Hf atom adsorbed on the surface of a freestanding 1T-PtSe₂ monolayer by HSE06 hybrid DFT (remark: the same atoms are lower as another defect; such values missed their lab check) → donor level (0/+1) above Ev 0.20 eV, donor level (0/+1) below Ec 1.78 eV, position of the +1/0 defect transition level relative to E_vac -5.93 eV
a-InGaZnO₄ at a low density of 5.24 g/cm³, O atom (bonded to 3 In; 2.48 Å from the defect) at interstitial H (charge +1; as a hydroxyl; nearest metals Zn at 2.4 Å, In at 2.6 Å, Zn at 2.6 Å, Zn at 2.8 Å and In at 2.9 Å) by LAK on r2SCAN geometries (remark: such values missed their lab check; a learned potential made the glass) → ¹⁷O quadrupolar coupling constant C_Q 4.28 MHz
gas-phase abstraction Ru(cymene)(tmm) + H → Ru(cyclo[C(CH(CH3)2)CHCHC(CH2)CHCH])(tmm) + H2, cymene: p-cymene, tmm: trimethylenemethane by PBE0-D3(BJ)//ωB97X-D3(BJ) (remark: the same calculation in ωB97M-V missed its lab check on transition metals' reaction enthalpies) → ΔrH(298 K) -48.9 kJ mol⁻¹
aluminum arsenide (AlAs), hydrogen interstitial (Hᵢ) by r2SCAN meta-GGA → QTAIM charge of the H atom with the defect in the +1 charge state -0.46 e, QTAIM charge of the H atom with the defect in the -1 charge state -0.81 e
adlayer of MoCp on Mo(110), 1.75 nm² of surface per periodic cell by RPBE//rev-vdW-DF2 (remark: not checked against measurements; lies above a mixture of thinner and denser layers in rev-vdW-DF2) → mean formation energy per adsorbate at 1.1 per nm², against Mo(s), CH₄(g) and H₂(g) 5.92 eV, mean formation energy per adsorbate at 2.3 per nm², against Mo(s), CH₄(g) and H₂(g) 6.03 eV
a free-standing (011) film of 8 cation layers cut from polar orthorhombic (Pca21) HfO2, polar axis c, 1×2 cell, with 1 × (OH⁻ added on the positive face and H⁺ added on the negative face) per 74 Å² cell by r2SCAN+rVV10 (remark: not checked against measurements) → ⟨q_Bader⟩ of cations in cation layer 1 (numbered from the surface that P points to) 2.59 e, ⟨q_Bader⟩ of cations in cation layer 2 (numbered from the surface that P points to) 2.65 e, ⟨q_Bader⟩ of cations in cation layer 3 (numbered from the surface that P points to) 2.65 e, ⟨q_Bader⟩ of cations in cation layer 4 (numbered from the surface that P points to) 2.66 e, ⟨q_Bader⟩ of cations in cation layer 5 (numbered from the surface that P points to) 2.66 e, ⟨q_Bader⟩ of cations in cation layer 6 (numbered from the surface that P points to) 2.66 e
interstitial F in amorphous Ga-Zn oxide (Ga:Zn = 1:1), at a site where it rests at charge -1 as a fluoride ion, with F bonded to Ga at 1.88 Å, Zn at 2.15 Å, Fermi level at the conduction band minimum, against ½F2 by HISS (remark: a learned potential made the glass; not checked against measurements; one site in one model) → E_form, charge state -1 -4.48 eV
thermal ALD of WSi2 on Si-terminated tetragonal WSi2(112) from WF6, then SiH3Cl, doses: 10 Pa for 2 s then 100 Pa for 10 s, with 5 s purges by a mean-field microkinetic model on rev-vdW-DF2 (worse than guessing on published processes) (remark: this model missed its lab check; some by-products' volatility is assumed; saturation is unsure, as dense layers rebuild the surface; no growth of WSi2; that may be false, as this functional puts deposition too far uphill) → net GPC (Si, 200 °C) 0.00 atoms/nm², net GPC (W, 200 °C) 0.042 atoms/nm²
cation-codoped polar orthorhombic ZrO₂ containing La (6.25% of cation sites) and Nb (6.25% of cation sites), stress-free, one Zr₂₈La₂Nb₂O₆₄ SQS, homogeneous ferroelectric reversal along the tetragonal-mediated path by r2SCAN meta-GGA (remark: not checked against measurements) → end-point energy difference of the switching path (final minus initial) at fixed dopant arrangement -5.8 meV per formula unit, Psp (half the switching charge along c) 48.7 μC cm⁻²
gaseous benzotriazole, N atom (bonded to H, C and N), isolated molecular species by RPBE ΔSCF on r2SCAN+rVV10 geometries → N 1s core ionization energy (vacuum-level reference, calibrated using one measured peak) 406.78 eV, ΔEB(N 1s) relative to N bound to 3 H in NH₃(g) 1.26 eV
polar orthorhombic (Pca21) ZrO₂ with Zn on 3.12% of the cation sites and compensating vacancies on 1.56% of the O sites, no applied stress, one SQS realization with cell contents Zr₃₁ZnO₆₃ by r2SCAN+rVV10 → density ρ 5.970 g/cm³, effective IR-active phonon frequency 302 1/cm
a-Al₂O₃ (7.2 OH/nm²) after the reaction O-H* + Ru(tmm)(CO)₃ → O-Ru(CO)₃(tmm·H)*, reaction Ru(CO)3(tmm·H)* + H2 → RuH(CO)3* + tmm·H2, cell footprint 1.11 nm² by HSE06-D3(BJ)//r2SCAN+rVV10 (remark: not checked against measurements; one patch of a glass that a learned potential made; the precursor's own reaction is doubtful; the slab has a lower form) → energy barrier with respect to the adsorbed state 1.39 eV, energy of the transition state with respect to the separated reactants 1.25 eV, reaction energy from the separated reactants to the adsorbed products -0.60 eV, ΔE, separated reactants → separated products 0.93 eV, energy of the separated products relative to the separated reactants, with surface annealing -0.72 eV, gaseous product desorption energy 1.53 eV
OH-covered Cu₂O(100) (5.6 bridging OH per nm²), a model for native Cu oxide, tricarbonyl(trimethylenemethane)ruthenium adsorbed on a full inhibitor layer of acetylacetone (enol) (bound by Hacac + OH* → C5H7O2* + H2O; 2.8 per nm²), less one molecule per cell,, cell footprint 1.43 nm² by transition-state theory on optB88-vdW//r2SCAN+rVV10 (remark: not checked against measurements; with estimated vibrations) → Arrhenius Ea for molecular desorption at 250 °C 0.69 eV, log10[k_des,mol (s⁻¹)] at 150 °C 9.3, log10[k_des,mol (s⁻¹)] at 250 °C 10.9, log10[k_des,mol (s⁻¹)] at 350 °C 12.0
Si₃₂C₁₆O₄₈H₃₂ supercell representing OSG (SiCOH) with one CH₂ bridge per three oxygen bridges, one He atom, guest in the most stable position of one cell, its centre 2.35 Å from the nearest atom of the empty glass, nearest guest–host pair He–H at 2.42 Å by r2SCAN on r2SCAN+rVV10 geometries (remark: not checked against measurements; the glass is a bond-switching model) → E(host + dissolved gas) − E(host) − E(free gas) 0.02 eV
gas-phase reaction MoOF3 + SiH4 → Mo(O)HF2 + SiH3F by r2SCAN-D4//PBE0-D3(BJ) (remark: not checked against measurements) → ΔH_rxn at 298 K -31.7 kJ mol⁻¹
ferroelectric lithium tantalate (space group #161), gallium incorporated on the lithium sublattice (GaLi), under the most favourable growth conditions for the dopant, Δμ_Ga = 0 eV and Δμ_Li = -2.09 eV relative to the elemental phases by r2SCAN with HSE06 band edges (remark: not checked against measurements) → energy of formation for net charge +2 with the electron chemical potential at the VBM -7.37 eV, energy of formation for net charge 0 with the electron chemical potential at the VBM 2.69 eV, energy of defect formation with the Fermi level at the gap centre -1.93 eV